DFT results

formula; system; method; remark; mean bond length of N bound to 4 cations inside the film [Å]; average net Bader charge of nitrogen atoms bonded to 4 cations within the film [e]
unsupported 6-cation-layer (010) slab cleaved from ferroelectric o-HfO2 (Pca21); polar axis c, with 2 × (O replaced by NH) on each face per 26 Å² cell; r2SCAN+rVV10; not checked against measurements; 2.09; -1.63